DFT-PBEsol predicts that ZrTi7N4 (Imm2) has a bulk modulus of 212 GPa. DFT-HSE06 predicts that Sc<sub>2</sub>CSb (P6<sub>3</sub>/mmc) has a bulk modulus of 109 GPa. PET-MAD-S 1.6 (machine-learned potential) gives calcium hafnium phosphide (CaHfP) (P4/nmm) a bulk modulus of 81 GPa. rVV10 gives copper indium chloride (CuIn<sub>2</sub>Cl<sub>4</sub>) (C2/m) a bulk modulus of 23 GPa. PET-OMat-S (machine-learned potential) gives CrRh<sub>4</sub>CuGa<sub>2</sub> intermetallic (P4/mmm) a bulk modulus of 193 GPa. When Mg2GeO4 (phase not stated) is measured, the bulk modulus is 179 GPa. MACE-MPA-0+D3(BJ) (machine-learned potential) predicts that Mg<sub>2</sub>GeO<sub>4</sub> (Cmc2<sub>1</sub>) has a bulk modulus of 158 GPa. DFT-r2SCAN gives CaSWO<sub>6</sub> (P3) a bulk modulus of 59 GPa. DFT-PBEsol predicts that ruthenium palladium nickel germanide (RuPd<sub>2</sub>NiGe<sub>2</sub>) (P-4m2) has a bulk modulus of 187 GPa. SevenNet-l3i5 (machine-learned potential) gives silver indium oxide (Ag<sub>5</sub>InO<sub>4</sub>) (P2/m) (remark: doubtful: it relaxed to a cell whose proportions differ from the given one's by over 8%) a bulk modulus of 95 GPa. DFT (LDA) predicts that titanium zinc silicide (TiZn<sub>2</sub>Si) (P4/mmm) has a bulk modulus of 141 GPa. DFT-PBEsol predicts that LaScIn<sub>4</sub> intermetallic (P6/mmm) has a bulk modulus of 64 GPa. DFT-PBEsol gives barium rhodium arsenide (BaRh<sub>2</sub>As) (R-3m) a bulk modulus of 77 GPa.